Calculated properties

Compound & Case & Method & Remark & Result \\
\hline
gaseous ClO3F & name: fluorotrioxochlorine & ωB97X-D3(BJ) & - & zero-point vibrational energy (ZPVE) 0.450 eV; lowest vibrational frequency in the harmonic approximation 417 1/cm; highest harmonic frequency ω_max 1375 1/cm \\
bilayer of H-WSTe (Te-W-S from the bottom) on WSe2 in AbA AcA stacking & stacking written from the bottom layer up, anion sites capitalized, lattice mismatch fully accommodated by strain & optB86b-vdW & not checked against measurements & electrostatic potential jump from the vacuum below to the vacuum above -1348.4 mV \\
ferroelectric Pca2_1 Hf0.5Zr0.5O2(001) film sandwiched between Zr-terminated ZrB2(0001) electrodes under short-circuit conditions & t_FE = 8 cation layers, ordered alloy, ZrB2 (AlB2 type) strained to match the FE, single domain, abrupt electrode/FE interfaces, P = 0 for cubic fluorite & r²SCAN+rVV10 & not checked against measurements & lower principal value of the electrode's lattice-mismatch strain when fitted to the film (positive if stretched) -4.6 %; principal strain ε_max of the electrode constrained to the film lattice (negative if compressive) -4.3 % \\
an isolated pair of neutral Li and In atoms & lowest electronic state found, head-on collision, by centre-of-mass energy & scalar-relativistic r²SCAN & not checked against measurements & closest-approach distance at 1000 eV 0.330 Å; closest-approach distance at 3000 eV 0.1976 Å \\
Cl-covered Ge(110) & reaction SiH2Cl2(g) + Cl* → H* + SiHCl3(g) (exchange with a surface group; the two bonds swap partners) at a surface Ge atom, 1.36 nm² cell & transition-state theory on HSE06-D3(BJ)//r²SCAN+rVV10 & not checked against measurements; includes the strain of a crowded layer & log10 of the reaction rate per free site in s⁻¹ from the gas at 1 Torr and 300 °C -14.4; log10 of the reaction rate per free site in s⁻¹ from the gas at 1 Torr and 400 °C -12.1; log10 of the reaction rate per free site in s⁻¹ from the gas at 1 Torr and 500 °C -10.4; log₁₀ of the first-order rate constant for reaction from the adsorbed state, in s⁻¹, at 300 °C -6.3; log₁₀ of the first-order rate constant for reaction from the adsorbed state, in s⁻¹, at 400 °C -3.7; log₁₀ of the first-order rate constant for reaction from the adsorbed state, in s⁻¹, at 500 °C -1.8 \\
bare Mo(110) & Si atom (bonded to 2 H and N, and to 2 Mo of the surface; one of 2 alike) of intact adsorbed trisilylamine, coverage 0.89 per nm² & RPBE ΔSCF on r²SCAN+rVV10 geometries & its lab check passed, but had no case like this; partly dissociated, with a bond stretched by over 18%; at best metastable, as a reacted form is lower & silicon 2p3/2 electron binding energy below the Fermi level after calibration against a single experimental peak 100.53 eV \\
ZrO2:(In,Ta) in the polar Pca2₁ phase, on 12.5% and 12.5% of cation sites respectively & zero stress, one Zr24In4Ta4O64 SQS supercell, coherent switching, oxygen moving across the cation planes, Pbcm pathway & LDA & not checked against measurements & ferroelectric switching energy barrier 125.9 meV per formula unit; ΔE(reversed − initial), same dopant site occupancy 1.3 meV per formula unit; spontaneous polarization P_s (half the switched charge along c) 67.0 μC cm⁻² \\
aqueous-phase [Fe(C6H4N3)(H2O)5]+ & octahedral, quintet, ligand bound by 1 ring N; ligand, in any protonation state: benzotriazole & ωB97M-V/SMD//B3LYP-D4 with no outer waters & - & q_IAO(Fe) 1.43 e; intrinsic atomic orbital charge on the benzotriazole ligand -0.74 e; average net charge per water ligand from IAO population analysis 0.06 e; q_IAO(most positive H) 0.437 e; net spin population (α − β) on Fe 3.79 \\